First-principles data

| crystal | space group | functional | remark | energy of mixing ΔE_mix (reference states: AlBN2 and AlBP2, both in space group Imm2) [meV atom⁻¹] |
|---|---|---|---|---|
| orthorhombic Al4B4N3P5 | #44 | PET-OMat-S (machine-learned potential) | doubtful: it includes the strain energy of another functional's geometry | 116.5 |